We ran PBEsol + non-self-consistent spin-orbit coupling on rescaled r2SCAN geometries on an unsupported (111) film with a thickness of 0.43 nm, made of RuAl (Pm3̄m, no. 221) (thickness 5 atomic layers, two Al-terminated surfaces, T = 300 K, I ∥ [101̄]) (remark: not checked against measurements; functionals differ widely on its moments) and found that its conductance per unit width in the ballistic limit (Fermi energy shifted by -0.2 eV) is 4.31 G₀/nm, its conductance per unit width in the ballistic limit (Fermi energy shifted by -0.1 eV) is 4.28 G₀/nm, its conductance per unit width in the ballistic limit (Fermi energy shifted by +0.1 eV) is 5.17 G₀/nm and its conductance per unit width in the ballistic limit (Fermi energy shifted by +0.2 eV) is 5.64 G₀/nm.
When an unsupported (101) film with a thickness of 0.59 nm, made of MoSi₂ (I4/mmm, no. 139) (6 atomic layers, Si termination top and bottom, bulk-truncated d12(Si–Mo) = 0.99 Å, ordered F adatoms (7.4 nm⁻²) on the top face only, 300 K, I ∥ [010]) is calculated with r²SCAN (remark: not checked against measurements), the Sharvin conductance per unit width is 3.03 G₀/nm, the Sharvin conductance per unit area is 0.396 ×10¹⁵ S/m², the ballistic conductance per unit area relative to bulk is 3.66, the (σ/τ)/(σ/τ)_bulk at equal constant τ is 2.63 and the ballistic conductance relative to the clean film along the same crystal direction is 0.609.
When an unsupported (111) film with a thickness of 1.37 nm, made of Mo (Im3̄m, no. 229) (at 300 K, for charge transport in the [12̄1] direction in a slab of 15 atomic planes) is calculated with RPBE on rescaled r2SCAN geometries (remark: not checked against measurements), the Sharvin conductance per unit width is 9.10 G₀/nm, the Sharvin conductance per unit area is 0.513 ×10¹⁵ S/m², the ballistic conductance per unit area relative to bulk is 0.424 and the (σ/τ)/(σ/τ)_bulk at equal constant τ is 0.145.
When an unsupported (010) film with a thickness of 3 nm, made of NiSi (Pnma, no. 62) (at 300 K, for charge transport in the [001] direction in a slab of 18 atomic planes) is calculated with r²SCAN (remark: not checked against measurements), the conductance per unit width in the ballistic limit (Fermi energy shifted by -0.2 eV) is 16.0 G₀/nm, the conductance per unit width in the ballistic limit (Fermi energy shifted by -0.1 eV) is 15.5 G₀/nm, the conductance per unit width in the ballistic limit (Fermi energy shifted by +0.1 eV) is 16.9 G₀/nm and the conductance per unit width in the ballistic limit (Fermi energy shifted by +0.2 eV) is 17.2 G₀/nm.
When a free-standing 1.24 nm thick (111) film of NiSi2 (Fm-3m) (12 atomic layers, both faces Si-terminated and cut 0.78 Å above the next Ni layer, 300 K, current along [10-1]) is calculated with PBEsol on rescaled r2SCAN geometries (remark: not checked against measurements), the Sharvin conductance per unit width is 8.39 G₀/nm, the Sharvin conductance per unit area is 0.522 ×10¹⁵ S/m², the ballistic conductance per unit area relative to bulk is 0.894 and the (σ/τ)/(σ/τ)_bulk at equal constant τ is 0.818.
When an unsupported (100) film with a thickness of 5.01 nm, made of Cu (Fm3̄m, no. 225) (at 300 K, for charge transport in the [001] direction in a slab of 28 atomic planes) is calculated with RPBE on rescaled r2SCAN geometries (remark: not checked against measurements), the Sharvin conductance per unit width is 68.5 G₀/nm, the Sharvin conductance per unit area is 1.03 ×10¹⁵ S/m², the ballistic conductance per unit area relative to bulk is 0.982 and the (σ/τ)/(σ/τ)_bulk at equal constant τ is 0.965.
We ran r²SCAN on an unsupported (101̄0) film with a thickness of 0.84 nm, made of MoP (P6̄m2, no. 187) ([12̄10] transport at 300 K, asymmetrically terminated film of 6 atomic planes, P-terminated top side decorated with ordered N adatoms at an areal density of 9.7 nm⁻²) (remark: not checked against measurements; the adsorbed layer is unstable against desorbing as molecules) and found that its conductance per unit width in the ballistic limit (Fermi energy shifted by -0.2 eV) is 6.26 G₀/nm, its conductance per unit width in the ballistic limit (Fermi energy shifted by -0.1 eV) is 5.60 G₀/nm, its conductance per unit width in the ballistic limit (Fermi energy shifted by +0.1 eV) is 5.46 G₀/nm and its conductance per unit width in the ballistic limit (Fermi energy shifted by +0.2 eV) is 5.30 G₀/nm.
When an unsupported (100) film with a thickness of 0.44 nm, made of RuSi (Pm3̄m, no. 221) (thickness 3 atomic layers, two Si-terminated surfaces, T = 300 K, I ∥ [010]) is calculated with RPBE on rescaled r2SCAN geometries (remark: not checked against measurements), the Sharvin conductance per unit width is 5.21 G₀/nm, the Sharvin conductance per unit area is 0.914 ×10¹⁵ S/m², the ballistic conductance per unit area relative to bulk is 2.06 and the (σ/τ)/(σ/τ)_bulk at equal constant τ is 1.24.